DFT results

compound; symmetry; case; theory; remark; result
AgMgCsS2; Cmme, orthorhombic; -; r2SCAN; -; "lattice constant a 6.228 Å; lattice constant b 14.27 Å; lattice constant c 6.228 Å"
MgHfAgZn; F-43m; -; r2SCAN; -; "lattice constant a 6.582 Å; density 8.759 g/cm³; mean distance to the nearest neighbour 2.850 Å; mean distance from Ag to its 8 nearest neighbours 2.850 Å"
zinc blende aluminum monophosphide; -; Sb replacing P, sublattice concentration 1/27; HSE06; -; "lattice constant a 5.501 Å; mean distance from the doped site to its 4 nearest neighbours 2.564 Å; change in volume per atom 1.356 %"
stannite copper zinc tin sulphide; -; Mn replacing Cu, dopant: Mn, 25%; r2SCAN; -; "lattice constant a 5.488 Å; lattice constant c 10.97 Å; mean distance from the doped site to its 4 nearest neighbours 2.396 Å; change in volume per atom 4.232 %"
LaAg2Al2; Fmmm; -; r2SCAN; -; "lattice constant a 6.176 Å; lattice constant b 6.167 Å; lattice constant c 11.30 Å; density 6.307 g/cm³; mean distance to the nearest neighbour 2.770 Å; mean distance from La to its 16 nearest neighbours 3.474 Å"
ordered BaMg0.5Zn1.5Si2; P-4m2, tetragonal; Li replacing Zn (4-fold site), sublattice concentration 1/12; r2SCAN; -; "lattice constant a 4.464 Å; lattice constant c 10.79 Å; mean distance from the doped site to its 4 nearest neighbours 2.742 Å; change in volume per atom 0.673 %"
Rh6HfGe3P; P-6m2, hexagonal; -; r2SCAN; -; "lattice constant a 7.039 Å; lattice constant c 3.757 Å"
In7P2As2Sb3; Cm, monoclinic; Bi replacing As (site 2 of 2), sublattice concentration 1/6; r2SCAN; -; "lattice constant a 7.683 Å; lattice constant b 4.432 Å; lattice constant c 25.56 Å; mean distance from the doped site to its 4 nearest neighbours 2.867 Å; change in volume per atom 1.369 %"
Sc4NS; C2/m; C substituting for S, 1 in 6; r2SCAN; -; "lattice constant a 10.98 Å; lattice constant b 3.368 Å; lattice constant c 5.966 Å; mean distance from the doped site to its 6 nearest neighbours 2.295 Å; change in volume per atom -1.559 %"
ordered Sn1.5Si5.5C; P3m1, trigonal; P replacing Si (site 10 of 11), dopant: P, 2.27%; r2SCAN; doubtful: the cells may differ in a second way, such as a distortion that only some of them made, so their differences needn't come from the stated change; "lattice constant a 3.819 Å; lattice constant c 25.35 Å; change in volume per atom 0.310 %"
PtBr2I2; P-1; -; r²SCAN+D3(BJ); -; "lattice constant a 6.769 Å; lattice constant b 7.231 Å; lattice constant c 7.231 Å"
AuAgBaS2; C2/m, monoclinic; Cu replacing Au, sublattice concentration 1/6; r2SCAN; -; "lattice constant a 5.998 Å; lattice constant b 14.00 Å; lattice constant c 5.510 Å; mean distance from the doped site to its 2 nearest neighbours 2.190 Å; change in volume per atom -1.038 %"